| compound | system | functional | remark | rms width of the whole ESR spectrum from In, Ga and H hyperfine coupling [mT] | square root of the second central moment of the full EPR spectrum due to In, Ga and H hyperfine interactions without the nucleus contributing most [mT] | spin participation ratio (as a fraction of a cell of about 170 atoms) |
|---|---|---|---|---|---|---|
| a-InGaZnO4 (low density, 5.53 g/cc) | O vacancy with one H 3.2 Å away (charge 0; as H on metal; the missing O was bonded to 3 In and 1 Ga; the metals nearest to the vacant site are In at 1.9 Å, Zn at 2.1 Å, In at 2.3 Å, Ga at 3.0 Å and Ga at 3.5 Å) | r²SCAN | not checked against measurements; a learned potential made the glass; this form is never the stable one in HSE06 | 396.4 | 63.0 | 0.051 |